Calculated properties

r²SCAN predicts that the scandium tungsten oxide Sc₂W₃O₁₂ (Pbcn, #60) has a cohesive energy with SOC of 6.60 eV atom⁻¹.
r²SCAN gives the potassium cobalt iridium sulfide KCoIrS₃ (P2₁/m, #11) a cohesive energy with SOC of 4.18 eV atom⁻¹.
r²SCAN predicts that MgRhOsO6 (P42nm) has a cohesive energy with SOC of 5.02 eV atom⁻¹.
r²SCAN gives intermetallic Sc₅Hf₃ (Pmm2, #25) a cohesive energy with SOC of 4.75 eV atom⁻¹.
r²SCAN gives K₂TaPN₄ (I4̄, #82) a cohesive energy with SOC of 4.93 eV atom⁻¹.
r²SCAN gives the rubidium tantalum fluoride Rb₃TaF₈ (P6₃mc, #186) a cohesive energy with SOC of 4.78 eV atom⁻¹.
r²SCAN gives the hafnium titanium phosphide HfTiP (Pnma, #62) a cohesive energy with SOC of 5.90 eV atom⁻¹.
r²SCAN predicts that the tantalum manganese iron silicide TaMnFeSi (F4̄3m, #216) has a cohesive energy with SOC of 5.31 eV atom⁻¹.
r²SCAN gives intermetallic WNiRh₆ (C2/m, #12) a cohesive energy with SOC of 5.55 eV atom⁻¹.
r2SCAN+rVV10 predicts that the manganese tantalum sulfide MnTa₂S₆ (P1̄, #2) has a cohesive energy with SOC of 5.22 eV atom⁻¹.
r²SCAN gives La2HfO5 (C2/c) a cohesive energy with SOC of 7.24 eV atom⁻¹.
r²SCAN predicts that the lithium tantalum niobium oxide Li₂TaNbO₄ (P6̄m2, #187) has a cohesive energy with SOC of 6.14 eV atom⁻¹.